Task: estimate the r2SCAN shifted to the HSE06 gap result for Na4ScIn3S8 (R-3m).
Answer: computed absorption onset relative to the band gap 0.41 eV, photon energy at which the direct absorption coefficient reaches 10 μm⁻¹ 3.56 eV, linear absorption coefficient (direct transitions, 589 nm) 0.00 per μm and ideal solar cell efficiency for a 0.5 μm thick absorber with direct absorption only 4.9 %